Simulation summary

[r²SCAN on HSE06 geometries] HfZrO4 (Pc), vacancy of Hf next to a vacancy of O, polar orthorhombic phase, Hf and Zr in alternate (001) planes, charge -3, spin 1/2, on the O site with 2 Hf and 1 Zr at a mean 2.11 Å, about C1 symmetry, nucleus: Zr with 7 O at 2.04 to 2.28 Å, 3.55 Å from the atom with the most spin (remark: hardly checked against measurements for such a metal; the orbital term is left out, and may be large; the isotropic part lacks core polarization; in a test radical the isotropic part was over 25% off the all-electron value): ⁹¹Zr dipolar hyperfine term T (A∥ = a_iso + 2T) = 0.76 MHz
[r²SCAN ΔSCF on HSE06 geometries] SiO2 on 3C-SiC(001), Si atom (bonded to 4 O at 1.61 to 1.64 Å; 4.0 Å into the amorphous SiO2 from the interface) in a stack (remark: atoms' shifts narrowly missed their lab check; one small model of the interface; the frozen core made Si's shifts 12% too large in test molecules; includes this model's interface dipole): core-level Si 2p binding-energy shift (relative to the mean line inside the 3C-SiC) = 2.81 eV
[a collision-limit estimate on PBE0-D3(BJ)] gas-phase reaction W(nPr)Cl5 → WCl5 + nPr (remark: not checked against measurements; spin-orbit coupling is treated only roughly): upper-limit estimate of log10(k_∞ / s⁻¹) at T = 200 °C = 10.1, upper-limit estimate of log10(k_∞ / s⁻¹) at T = 300 °C = 11.8, upper-limit estimate of log10(k_∞ / s⁻¹) at T = 400 °C = 13.0
[HSE06 on r²SCAN geometries] a-In–Ga–Zn–O with cation ratio In:Ga:Zn = 10:1:1, In atom (bonded to 5 O; 3.43 Å from the defect) at interstitial H (charge +1; as a hydroxyl; nearest metals In at 2.6 Å, In at 2.7 Å, In at 2.8 Å, Ga at 3.0 Å and In at 3.2 Å) (remark: such values missed their lab check, which had only other elements; a learned potential made the glass; the sign means little, as η is near 1): ¹¹⁵In nuclear quadrupole coupling constant (C_Q) = -201 MHz